Simulation summary

When SrTaO3F (Cmc21) is calculated with r2SCAN meta-GGA, the crystal density is 6.66 g cm⁻³, the E_compound − E_competing phases is 40 meV/atom and the atomisation energy per atom is 6.68 eV/atom.
We ran r2SCAN meta-GGA on intermetallic YScAl2 (No. 225) and found that its crystal density is 3.67 g cm⁻³, its E_compound − E_competing phases is 51 meV/atom, its atomisation energy per atom is 4.26 eV/atom and its D(E_F) is 0.32 per eV per atom.
When melilite-type Be2F7LiNa2 is calculated with r2SCAN meta-GGA, the crystal density is 2.49 g cm⁻³, the E_compound − E_competing phases is 4 meV/atom and the atomisation energy per atom is 4.77 eV/atom.
When AlNaO4Si (No. 1) is calculated with r2SCAN+rVV10, the crystal density is 2.51 g cm⁻³, the E_compound − E_competing phases is 10 meV/atom and the atomisation energy per atom is 6.00 eV/atom. Measurements on AlNaO4Si (low nepheline, hexagonal, P63) find a density of 2.62 g/cm³ (293 K).
When intermetallic Li2Ir (No. 191) is calculated with r2SCAN meta-GGA, the crystal density is 8.66 g cm⁻³, the E_compound − E_competing phases is 45 meV/atom, the atomisation energy per atom is 3.64 eV/atom and the D(E_F) is 0.19 per eV per atom.
We ran r2SCAN meta-GGA on La2Al3Ge4 (lanthanum aluminum germanide) (No. 64) and found that its crystal density is 5.75 g cm⁻³, its E_compound − E_competing phases is 40 meV/atom, its atomisation energy per atom is 4.34 eV/atom and its D(E_F) is 0.31 per eV per atom.
We ran r2SCAN meta-GGA on CsGaO2 (cesium gallium oxide) (No. 122) and found that its crystal density is 5.48 g cm⁻³, its E_compound − E_competing phases is 12 meV/atom and its atomisation energy per atom is 4.28 eV/atom.
We ran r2SCAN meta-GGA on Ga6Ge2S3Si (No. 122) and found that its crystal density is 4.35 g cm⁻³, its E_compound − E_competing phases is 25 meV/atom and its atomisation energy per atom is 3.56 eV/atom.
When FrRb2SnF7 (francium rubidium tin fluoride) (No. 127) is calculated with r2SCAN meta-GGA, the crystal density is 4.99 g cm⁻³ and the E_compound − E_competing phases is 6 meV/atom.
We ran r2SCAN meta-GGA on YMg2ZnN3 (yttrium magnesium zinc nitride) (No. 194) and found that its crystal density is 4.51 g cm⁻³ and its atomisation energy per atom is 4.37 eV/atom.
We ran r2SCAN meta-GGA on intermetallic LaY2Ga (No. 123) and found that its crystal density is 5.70 g cm⁻³ and its D(E_F) is 0.76 per eV per atom.
When BaPbLuTaO6 (R3) is calculated with r2SCAN meta-GGA, the crystal density is 8.98 g cm⁻³, the E_compound − E_competing phases is 11 meV/atom and the atomisation energy per atom is 6.42 eV/atom.